Calculated properties

water attack on cluster-modeled SiGe (SiH(GeH3)(OH)-GeH3) with Si-Ge bond rupture in aqueous solution, 3 further explicit waters, in pure water, direct path with no adduct / r2SCAN-D4/SMD//B3LYP-D4 (remark: this method missed its lab check; ωB97M-V's barriers for Ge and SiGe are far above those from measured etch rates) / Gibbs energy of activation at 25 °C taken as the largest increase from the reactants or any preceding minimum 77.9 kJ mol⁻¹ / log10 of the reaction rate per bond in 1/s from the Eyring equation for pure water at 25 °C -0.8